Computed values

Task: estimate the HSE06 result for sodium at the calcium position in Ca2TeF2 (space group No. 139) (1 out of 10).
Answer: calculated largest spacing between adjacent energy levels near the Fermi level 2.158 eV and calculated electronic gap between occupied and empty levels 0.000 eV

Q: What does BEEF-vdW give for PbFe2HfO6 (space group No. 38) (remark: not the ground state)?
A: The maximum atom-resolved spin moment is 3.900 μ_B.

Q: What does r2SCAN+D3(BJ) give for a sheet of Nb2WMo2S10 (space group Cm) (1 layer)?
A: The calculated band gap is 0.00 eV.

Task: estimate the r2SCAN result for a neutral native palladium interstitial in YbPdBi (space group No. 216) (24-atom supercell, referenced to the pure elements) (remark: doubtful).
Answer: energy of formation -0.12 eV

Q: What does PET-OMat-S (machine-learned potential) give for palladium at the germanium position in stannite copper cadmium germanium selenide (space group No. 121) (1 out of 5)?
A: The substitution energy is 1.13 eV.

Task: estimate the rVV10 result for an ultrathin sheet of HfSTe (space group No. 10) (4-layer stack).
Answer: work function φ 5.11 eV

Task: estimate the r2SCAN result for sulfur at the oxygen position (5-fold site) in orthorhombic potassium niobate (4.17% S doping) (remark: doubtful: the cells may differ in a second way, such as a distortion that only some of them made, so their differences needn't come from the stated change).
Answer: lattice parameter a 4.221 Å, unit-cell parameter b 5.653 Å, lattice parameter c 5.664 Å, doped-site bond distance d_avg, averaged over the 2 nearest neighbours 2.385 Å and volume change per atom 3.853 %

Q: What does PBEsol give for VWTaC3 (space group No. 156)?
A: The near-Fermi-level density of states (DOS, window half-width ≈ 0.2 eV) is 0.483 states/eV per atom, the arithmetic mean of the Voigt and Reuss shear moduli is 210.8 GPa, the Young's modulus (Voigt–Reuss–Hill average) is 526.1 GPa, the single-crystal elastic constant C11 is 621.8 GPa, the single-crystal elastic constant C12 is 184.6 GPa and the single-crystal elastic constant C13 is 239.6 GPa.

Q: What does r2SCAN give for a (11-20)-oriented RbCrVCl6 surface (space group No. 149) (film 9.3 angstroms in thickness)?
A: The magnetic moment per atom is 0.67 μB per atom.

Q: What does HSE06 give for Y6Li2Cu10Sn3Ge9 (space group No. 1) (closely spaced impurity pair) (remark: doubtful: it includes the strain energy of another functional's geometry)?
A: The pair interaction energy (negative = attractive) is -0.054 eV.

Q: What does PBEsol give for Sb substituting for Pb in a sheet of CaPb2O2Cl2 (1 in 10) (remark: doubtful)?
A: The VBM depth below vacuum is 4.00 eV.

Q: What does r2SCAN give for Ti3Ta2NbGe4 (space group Amm2)?
A: The mass density is 9.124 g cm⁻³, the average nearest-neighbor distance is 2.576 Å, the lattice parameter a is 3.497 Å, the unit-cell parameter b is 9.584 Å, the lattice parameter c is 9.656 Å and the avg. distance from Ta to its 4 NNs is 2.663 Å.